bare Rh(111), band of the C-C stretch of CH bonded to two C and Co (the lower in wavenumber of 2 such; one mode per cell) at the reacting site after the step CoCp(CO)2 → Co(C5H5)(CO)* + CO*, 1.0 nm² cell by r2SCAN+rVV10 (remark: not checked against measurements; the product may have lower forms) -> out-of-plane IR intensity per cell 0.7 km/mol
(101)-oriented alpha-cristobalite SiO2 with 4.9 Q3 Si-OH surface sites per nm², band of the O-H stretch of weakly hydrogen-bonded OH bonded to Si (one mode per cell) at the reacting site before the step O-MoCl4* + H2O → O-MoCl3(OH)* + HCl (earlier: MoCl5 binds at O-H and loses Cl as HCl), A_cell = 1.6 nm² by r2SCAN+rVV10 (remark: not checked against measurements) -> out-of-plane IR intensity per cell 9.3 km/mol
uncovered (111) face of iridium, band of the rock of CH3 bonded to C (mixed with the bend of CH bonded to two C and Ir; 3 modes per cell) at the reacting site after the step Pt(MeCp)Me3 → Pt(MeCp)Me2* + Me*, A_cell = 1.0 nm² by GGA-PBEsol (remark: not checked against measurements; other bonds also changed, which the equation doesn't show; the product may have lower forms) -> out-of-plane IR intensity per cell 0.6 km/mol
bare Ru(0001), band of the antisymmetric Ru-N stretch of NH2 bonded to two Ru (2 modes per cell) at the reacting site after the step N2H4 → NH2* + NH2* (N2H4 dissociates at its N-N bond), 1.0 nm² cell by rev-vdW-DF2 (remark: not checked against measurements; the product may have lower forms) -> out-of-plane IR intensity per cell 0.0 km/mol
hydroxylated wz-ZnO(0001) with 5.6 OH per nm² in bridging positions, band of the Mo-O stretch of OH bonded to Mo and Zn (mixed with the skeletal bend at Zn bonded to four O; one mode per cell) at the reacting site after the step O-H* + MoO2Cl2 → O-MoO2Cl* + HCl, A_cell = 1.1 nm² by GGA-PBEsol (remark: not checked against measurements; the slab has an unscreened polarization field; the product may have lower forms; rough, from few k-points) -> per-cell infrared absorption intensity summed over x and y in the surface plane 370 km/mol
β-Si3N4(0001) with 6.0 NH2/nm² and 6.0 NH/nm², band of the Si-N stretch of NH2 bonded to Si (mixed with the motion of the slab's own bonds; rock of NH2 bonded to Si; 8 modes per cell) at the reacting site after the step N-H* + MoCl5 → N-MoCl4* + HCl, A_cell = 1.5 nm² by GGA-PBEsol (remark: not checked against measurements; other bonds also changed, which the equation doesn't show; the product may have lower forms) -> out-of-plane IR intensity per cell 75 km/mol
clean β-Ga2O3(010) surface, band of the antisymmetric Mo-O stretch of O bonded to Ga and Mo (mixed with the Ga-O stretch of O bonded to Ga and Mo; one mode per cell) at the reacting site after the step MoO2Cl2 → MoO2Cl* + Cl*, A_cell = 1.4 nm² by GGA-PBEsol (remark: not checked against measurements; other bonds also changed, which the equation doesn't show; the product may have lower forms; rough, from few k-points) -> per-cell infrared absorption intensity summed over x and y in the surface plane 1200 km/mol
Si(100)-(2×1) with coadsorbed NH2 and H (one pair per dimer, all NH2 along one edge of the dimer row), band of the rock of NH2 bonded to Si (4 modes per cell) at the reacting site before the step N-H* + MoO2Cl2 → N-MoO2Cl* + HCl, A_cell = 1.2 nm² by rev-vdW-DF2 (remark: not checked against measurements) -> out-of-plane IR intensity per cell 0.1 km/mol
AlN(10-10), with one NH2 on each top Al and one H on each top N, band of the Si-N stretch of NH bonded to Al and Si (mixed with the skeletal bend at Si bonded to three C and N; one mode per cell) at the reacting site after the step N-H* + SiMe3(NMe2) → N-SiMe3* + HNMe2, 0.9 nm² cell by rev-vdW-DF2 (remark: not checked against measurements; the product may have lower forms) -> out-of-plane IR intensity per cell 61 km/mol
bare monoclinic WO3 (001) slab, band of the symmetric Hf-Cl stretch of Cl bonded to Hf (one mode per cell) at the reacting site after the step HfCl4 → HfCl3* + Cl*, A_cell = 1.1 nm² by rev-vdW-DF2 (remark: not checked against measurements; the product may have lower forms; less sure, as it couples to atoms that were held) -> out-of-plane IR intensity per cell 28 km/mol
H-terminated Ge(100)-(2×1) (one H per dimer atom), band of the Ge-H stretch of GeH bonded to three Ge (one mode per cell) at the reacting site before the step Ge-H* + Hf(NEtMe)4 → Ge-NEtMe* + HfH(NEtMe)3, A_cell = 1.3 nm² by GGA-PBEsol (remark: not checked against measurements) -> out-of-plane IR intensity per cell 22 km/mol
Si0.5Ge0.5(100) with every dimer's Si capped by OH and its Ge by H, the OH groups on alternate sides of the row, band of the Ge-H stretch of GeH bonded to three Si (one mode per cell) at the reacting site before the step O-H* + MoO2Cl2 → O-MoO2Cl* + HCl, A_cell = 1.2 nm² by GGA-PBEsol (remark: not checked against measurements; one random arrangement of the alloy; rough, from few k-points) -> per-cell infrared absorption intensity summed over x and y in the surface plane 80 km/mol
bare Mo(110), band of the W-F stretch of F bonded to Mo and W (2 modes per cell) at the reacting site before the step WF5* → WF4* + F* (earlier: WF6 dissociates at its bond to F), 1.1 nm² cell by rev-vdW-DF2 (remark: not checked against measurements) -> out-of-plane IR intensity per cell 4.3 km/mol
amorphous InGaZnO4 surface carrying 6.9 × 10¹⁴ OH/cm², band of the Ga-O stretch of OH bonded to Ga (one mode per cell) at the reacting site before the step O-H* + O-SiH2(NEt2)* → (O)2SiH2* + HNEt2 (earlier: SiH2(NEt2)2 binds at O-H and loses NEt2 as HNEt2), A_cell = 1.2 nm² by GGA-PBEsol (remark: not checked against measurements; one small patch, and a learned potential made the glass) -> out-of-plane IR intensity per cell 13 km/mol
hydroxylated m-ZrO2(-111) with 4.5 bridging OH/nm², band of the bend of OH bonded to two Zr (the lower in wavenumber of 2 such; one mode per cell) at the reacting site before the step O-HfCl3* + H2O → O-HfCl2(OH)* + HCl (earlier: HfCl4 binds at O-H and loses Cl as HCl), A_cell = 1.3 nm² by r2SCAN+rVV10 (remark: not checked against measurements) -> out-of-plane IR intensity per cell 15 km/mol
hydroxylated α-Al2O3(0001), with 15.3 bridging OH per nm², band of the symmetric Mo-F stretch of F bonded to Mo (one mode per cell) at the reacting site after the step O-MoF5* + H2O → O-MoF4(OH)* + HF (earlier: MoF6 binds at O-H and loses F as HF), 1.4 nm² cell by r2SCAN+rVV10 (remark: not checked against measurements; the product may have lower forms; less sure, as it couples to atoms that were held) -> out-of-plane IR intensity per cell 37 km/mol